Compound	Symmetry	Method	V/N [A^3/atom]
ZnTa2N4	P41212	r²SCAN	11.9